DFT results

r2SCAN meta-GGA predicts that ZnZrHfN (space group C2/m) has a crystal density of 9.274 g/cm^3, an average nearest-neighbor distance ⟨dNN⟩ of 2.362 Å, an a-axis length of 13.73 Å, a unit cell dimension b of 3.270 Å, a c of 5.606 Å and a lattice angle β of the conventional cell of 96.52 degrees. DFT (PBEsol) predicts that lithium antimonide (Li3Sb) (space group Pm-3n) has a crystal density of 3.382 g/cm^3, an average nearest-neighbor distance ⟨dNN⟩ of 2.673 Å, an a-axis length of 5.192 Å and an average distance from the Sb site to its 12 nearest neighbors of 2.903 Å. Experiment gives Li3Sb (phase not stated) a density of 3.2 g/cm³ (290 K). HSE06 hybrid DFT gives Ag3As (space group Pm-3m) a crystal density of 5.319 g/cm^3, an average nearest-neighbor distance ⟨dNN⟩ of 2.496 Å, an a-axis length of 4.992 Å and an average distance from the Ag site to its 2 nearest neighbors of 2.496 Å. r2SCAN meta-GGA predicts that Ca4N2HI (space group R-3m) has a crystal density of 3.397 g/cm^3, an average nearest-neighbor distance ⟨dNN⟩ of 2.585 Å, an a-axis length of 3.698 Å, a c of 39.16 Å and a mean first-shell distance at the Ca site of 2.533 Å. r2SCAN meta-GGA predicts that AlGaSTeSe (space group P1) has a crystal density of 4.154 g/cm^3, an average nearest-neighbor distance ⟨dNN⟩ of 2.340 Å, an a-axis length of 6.801 Å, a unit cell dimension b of 6.837 Å, a c of 6.918 Å and an avg. distance from Se to its 3 NNs of 2.463 Å. r2SCAN meta-GGA gives SrFeF6 (space group R-3) (remark: doubtful: two programs disagree under PBEsol) a crystal density of 3.659 g/cm^3, an average nearest-neighbor distance ⟨dNN⟩ of 1.911 Å, an a-axis length of 5.232 Å, a c of 14.79 Å and an average distance from the Sr site to its 6 nearest neighbors of 2.446 Å. DFT (PBEsol) gives CoCu2SiSe4 (space group Fmm2) a crystal density of 5.509 g/cm^3, an average nearest-neighbor distance ⟨dNN⟩ of 2.341 Å, an a-axis length of 7.652 Å, a unit cell dimension b of 7.671 Å, a c of 10.89 Å and an average distance from the Co site to its 4 nearest neighbors of 2.345 Å. When CoCu2SiSe4 (orthorhombic, Pmn21) is measured, the density is 5.32 g/cm³ (calculated from X-ray cell). DFT (PBEsol) gives Ru3Nb (space group P63/mmc) a crystal density of 11.50 g/cm^3, an average nearest-neighbor distance ⟨dNN⟩ of 2.689 Å, an a-axis length of 5.514 Å, a c of 4.342 Å and an average distance from the Nb site to its 12 nearest neighbors of 2.728 Å. r2SCAN meta-GGA gives ZnCd2Mg3Se6 (space group P3m1) a crystal density of 4.363 g/cm^3, an average nearest-neighbor distance ⟨dNN⟩ of 2.564 Å, an a-axis length of 4.218 Å, a c of 20.67 Å and an average distance from the Se site to its 4 nearest neighbors of 2.584 Å. HSE06 hybrid DFT predicts that ZnHg3S3Te (space group R3m) has a crystal density of 6.975 g/cm^3, an average nearest-neighbor distance ⟨dNN⟩ of 2.468 Å, an a-axis length of 8.380 Å, a c of 10.46 Å and an average distance from the Hg site to its 4 nearest neighbors of 2.639 Å. HSE06 hybrid DFT gives Cs2H2S (space group I4/mmm) a crystal density of 3.609 g/cm^3, an average nearest-neighbor distance ⟨dNN⟩ of 2.354 Å, an a-axis length of 5.888 Å, a c of 7.959 Å and an average distance from the Cs site to its 18 nearest neighbors of 3.742 Å. r2SCAN meta-GGA predicts that AgCuB2S4 (space group I-4) has a crystal density of 4.402 g/cm^3, an average nearest-neighbor distance ⟨dNN⟩ of 2.060 Å, an a-axis length of 5.228 Å, a c of 8.870 Å, an avg. distance from Cu to its 4 NNs of 2.343 Å and an avg. distance from Ag to its 4 NNs of 2.460 Å. r2SCAN meta-GGA gives Zn5Cd2MgS8 (space group P3m1) a crystal density of 4.049 g/cm^3, an average nearest-neighbor distance ⟨dNN⟩ of 2.368 Å, an a-axis length of 3.906 Å, a c of 25.84 Å and an average distance from the S site to its 4 nearest neighbors of 2.405 Å. r2SCAN meta-GGA gives Ca2ScTaO6 (space group Fm-3m) a crystal density of 5.206 g/cm^3, an average nearest-neighbor distance ⟨dNN⟩ of 2.143 Å, an a-axis length of 8.005 Å and an avg. distance from Ca to its 12 NNs of 2.831 Å. r2SCAN meta-GGA gives TaCs2SCl5 (space group I4mm) a crystal density of 3.837 g/cm^3, an average nearest-neighbor distance ⟨dNN⟩ of 2.659 Å, an a-axis length of 7.277 Å, a c of 10.72 Å and an average distance from the Cs site to its 12 nearest neighbors of 3.696 Å. r2SCAN meta-GGA gives CuMoHf2 (space group Fm-3m) a crystal density of 12.36 g/cm^3, an average nearest-neighbor distance ⟨dNN⟩ of 2.824 Å, an a-axis length of 6.522 Å and an average distance from the Cu site to its 8 nearest neighbors of 2.824 Å. r2SCAN meta-GGA predicts that Ti2Ru (space group P-3m1) has a crystal density of 7.160 g/cm^3, an average nearest-neighbor distance ⟨dNN⟩ of 2.683 Å, an a-axis length of 4.403 Å, a c of 5.437 Å and an average distance from the Ti site to its 14 nearest neighbors of 2.884 Å. r2SCAN meta-GGA gives TaTiCN (space group R3m) a crystal density of 10.17 g/cm^3, an average nearest-neighbor distance ⟨dNN⟩ of 2.161 Å, an a-axis length of 3.081 Å, a c of 15.18 Å and an average distance from the Ta site to its 6 nearest neighbors of 2.194 Å. r2SCAN meta-GGA gives NbTi3Sb2P2 (space group P3m1) a crystal density of 6.184 g/cm^3, an average nearest-neighbor distance ⟨dNN⟩ of 2.542 Å, an a-axis length of 3.658 Å, a c of 12.56 Å and an average distance from the Nb site to its 3 nearest neighbors of 2.481 Å. DFT (PBEsol) gives ZnAu2Sb (space group R3m) a crystal density of 11.96 g/cm^3, an average nearest-neighbor distance ⟨dNN⟩ of 2.662 Å, an a-axis length of 3.767 Å, a c of 19.69 Å and an average distance from the Zn site to its 6 nearest neighbors of 2.605 Å. r2SCAN meta-GGA predicts that Ga2AlCo2Ir (space group I4mm) has a crystal density of 10.74 g/cm^3, an average nearest-neighbor distance ⟨dNN⟩ of 2.484 Å, an a-axis length of 4.133 Å, a c of 17.25 Å, an avg. distance from Al to its 14 NNs of 2.673 Å and an avg. distance from Ga to its 14 NNs of 2.691 Å. r2SCAN meta-GGA gives LaLuSbTe (space group R3m) a crystal density of 7.508 g/cm^3, an average nearest-neighbor distance ⟨dNN⟩ of 3.079 Å, an a-axis length of 4.436 Å, a c of 21.93 Å and an average distance from the Lu site to its 6 nearest neighbors of 3.056 Å. r2SCAN meta-GGA predicts that ZrTiPd2Si4 (space group P4mm) has a crystal density of 6.219 g/cm^3, an average nearest-neighbor distance ⟨dNN⟩ of 2.592 Å, an a-axis length of 3.746 Å, a c of 8.833 Å and an average distance from the Pd site to its 12 nearest neighbors of 2.729 Å. r2SCAN meta-GGA predicts that Ru2LaB2 (space group I4/mmm) has a crystal density of 7.489 g/cm^3, an average nearest-neighbor distance ⟨dNN⟩ of 2.304 Å, an a-axis length of 4.032 Å, a c of 9.894 Å and an average distance from the B site to its 5 nearest neighbors of 2.304 Å. r2SCAN meta-GGA gives PtIrGe (space group P-62m) a crystal density of 16.82 g/cm^3, an average nearest-neighbor distance ⟨dNN⟩ of 2.472 Å, an a-axis length of 6.468 Å, a c of 3.758 Å and an average distance from the Pt site to its 11 nearest neighbors of 2.820 Å. DFT (PBEsol) gives Al2Pt5La (space group I4/mmm) a crystal density of 14.90 g/cm^3, an average nearest-neighbor distance ⟨dNN⟩ of 2.661 Å, an a-axis length of 4.137 Å, a c of 15.21 Å and an average distance from the La site to its 12 nearest neighbors of 3.009 Å. r2SCAN meta-GGA gives Nb2W3Ta2 (space group R-3m) a crystal density of 15.41 g/cm^3, an average nearest-neighbor distance ⟨dNN⟩ of 2.786 Å, an a-axis length of 4.572 Å, a c of 19.63 Å and an average distance from the Nb site to its 8 nearest neighbors of 2.804 Å. r²SCAN+rVV10 gives WMoOF8 (space group Cm) a crystal density of 4.540 g/cm^3, an average nearest-neighbor distance ⟨dNN⟩ of 1.855 Å, a unit cell dimension b of 8.709 Å, a c of 6.544 Å, an avg. distance from W to its 6 NNs of 1.879 Å and an avg. distance from Mo to its 6 NNs of 1.970 Å. r2SCAN meta-GGA gives MoV3Si2 (space group Fmm2) a crystal density of 6.270 g/cm^3, an average nearest-neighbor distance ⟨dNN⟩ of 2.468 Å, an a-axis length of 4.861 Å, a unit cell dimension b of 8.168 Å, a c of 8.137 Å and an average distance from the V site to its 15 nearest neighbors of 2.844 Å. r2SCAN meta-GGA predicts that In2MgGeN4 (space group I-42m) has a crystal density of 5.840 g/cm^3, an average nearest-neighbor distance ⟨dNN⟩ of 1.976 Å, an a-axis length of 4.838 Å, a c of 9.294 Å and an average distance from the Mg site to its 4 nearest neighbors of 2.119 Å. r2SCAN meta-GGA gives Ni2V (space group Cmcm) a crystal density of 8.313 g/cm^3, an average nearest-neighbor distance ⟨dNN⟩ of 2.424 Å, an a-axis length of 7.519 Å, a unit cell dimension b of 4.346 Å, a c of 4.115 Å and an average distance from the V site to its 10 nearest neighbors of 2.495 Å. r2SCAN meta-GGA predicts that SnCsSb (space group P3m1) has a crystal density of 4.943 g/cm^3, an average nearest-neighbor distance ⟨dNN⟩ of 3.238 Å, an a-axis length of 4.528 Å, a c of 7.065 Å and an average distance from the Cs site to its 6 nearest neighbors of 3.868 Å.